## Ba2ZnSi2O7 (C2/c, No. 15)
hybrid DFT (HSE06) results
theoretical bandgap energy: 5.99 eV

## Sr3CaTi4O12 (Pm, No. 6)
hybrid DFT (HSE06) results
cell volume per atom: 11.7 Å^3/atom

## V3AsN (Cmcm), neutral N vacancy
DFT (r2SCAN) results
change in net magnetic moment per vacancy: 0.01 μB

## TmBi (Fm-3m), (100) surface
DFT (r2SCAN) results
electron work function: 3.99 eV